First-principles data

Crystal  Symmetry  Method  net spin moment [μB per atom]
VZr2S2Se4  C2/m, No. 12  PBE+D3(BJ)  0.13